Computed values

| compound | symmetry | functional | formation energy from the elements [eV atom⁻¹] |
|---|---|---|---|
| Mg3Pd4Bi | R-3m | DFT (r2SCAN) | -0.58 |